Calculated properties

## dinickel boride (I4/mcm), at a pressure of 4.5 GPa
MS-PBEl results
DOS near E_F (about ±0.2 eV): 0.582 states/eV per atom

## MoV₂S₆ (R3̄), [112̄0] axis strained by +2.4%, remaining dimensions unchanged
optB88-vdW results
DOS near E_F (about ±0.2 eV): 0.692 states/eV per atom

## Ag₄Zn₂Al (Cmmm)
r2SCAN+SOC results
remark: doubtful
DOS near E_F (about ±0.2 eV): 0.318 states/eV per atom

## VPd (Pmma), uniaxially strained by +1.5% along [100]
LDA results
DOS near E_F (about ±0.2 eV): 1.250 states/eV per atom
Fermi-surface average of v_F: 2.727 10⁵ m/s

## HfRuGa5 (P4/mmm)
WC results
DOS near E_F (about ±0.2 eV): 0.371 states/eV per atom

## CaCu5-type SrPt₅, (101̄0) plane strained biaxially by +1.2%
TASK results
DOS near E_F (about ±0.2 eV): 0.552 states/eV per atom

## InMnVCl₆ (P312)
GGA-PBEsol results
DOS near E_F (about ±0.2 eV): 0.668 states/eV per atom
spin polarization near E_F: 100 %
G_H: 9.21 GPa
polycrystalline Young's modulus (Hill): 23.75 GPa
elastic stiffness constant C11: 46.11 GPa
elastic stiffness constant C12: 19.93 GPa

## NbZrCN (R3m)
r²SCAN results
DOS near E_F (about ±0.2 eV): 0.328 states/eV per atom
Fermi-surface average of v_F: 6.722 10⁵ m/s

## IrAg7 (Fm-3m)
WC results
DOS near E_F (about ±0.2 eV): 0.417 states/eV per atom

## TiW₅Si₄ (P4/mmm)
optB88-vdW results
DOS near E_F (about ±0.2 eV): 0.783 states/eV per atom

## MgNi (P4/mmm)
SOGGA11 results
DOS near E_F (about ±0.2 eV): 0.468 states/eV per atom
Fermi-surface average of v_F: 5.151 10⁵ m/s

## SiSn (R3̄m)
HSE03 results
DOS near E_F (about ±0.2 eV): 0.153 states/eV per atom

## CoMgSb (F-43m)
HISS results
DOS near E_F (about ±0.2 eV): 0.547 states/eV per atom
Fermi-surface average of v_F: 7.370 10⁵ m/s
G_H: 48.75 GPa
polycrystalline Young's modulus (Hill): 126.4 GPa
elastic stiffness constant C11: 176.3 GPa
elastic stiffness constant C12: 66.77 GPa

## Au₂AgZn (P4/mmm), at a pressure of 12 GPa
BLYP results
remark: doubtful: it relaxed to a cell whose proportions differ from the given one's by over 8%
DOS near E_F (about ±0.2 eV): 0.265 states/eV per atom
Fermi-surface average of v_F: 11.71 10⁵ m/s

## TiRuGa (Imma)
LDA results
DOS near E_F (about ±0.2 eV): 1.128 states/eV per atom

## CaLaSe₂ (P4/mmm)
HSE results
DOS near E_F (about ±0.2 eV): 0.258 states/eV per atom
Fermi-surface average of v_F: 9.498 10⁵ m/s

## ScTi₂Si₂ (P4/mbm)
r²SCAN results
DOS near E_F (about ±0.2 eV): 1.015 states/eV per atom

## Ru₂Pt (Immm)
r²SCAN results
DOS near E_F (about ±0.2 eV): 0.777 states/eV per atom
Fermi-surface average of v_F: 5.061 10⁵ m/s
Drude plasma energy ħω_p averaged over directions: 7.134 eV
directionally averaged resistivity–mean free path product: 6.114 10⁻¹⁶ Ω m²

## TaCr2N (Cmmm)
GGA-PBEsol results
DOS near E_F (about ±0.2 eV): 0.713 states/eV per atom
Fermi-surface average of v_F: 3.125 10⁵ m/s

## ZrNbMoRu (F-43m)
r²SCAN results
DOS near E_F (about ±0.2 eV): 0.791 states/eV per atom
Fermi-surface average of v_F: 4.239 10⁵ m/s
Drude plasma energy ħω_p averaged over directions: 5.793 eV
directionally averaged resistivity–mean free path product: 7.625 10⁻¹⁶ Ω m²

## TiNbAs (P4/nmm)
AM05 results
DOS near E_F (about ±0.2 eV): 0.684 states/eV per atom

## GaAlBi₂ (R3m)
WC results
DOS near E_F (about ±0.2 eV): 0.062 states/eV per atom

## AlAgCu2 (P2/m), on the lattice of NiAgCu2
GGA-PBEsol results
DOS near E_F (about ±0.2 eV): 0.288 states/eV per atom
Fermi-surface average of v_F: 8.950 10⁵ m/s
Drude plasma energy ħω_p averaged over directions: 7.971 eV
directionally averaged resistivity–mean free path product: 8.297 10⁻¹⁶ Ω m²

## LaYGaSn (Amm2), on the lattice of LaYGaAl
HSE results
DOS near E_F (about ±0.2 eV): 0.653 states/eV per atom
Fermi-surface average of v_F: 3.379 10⁵ m/s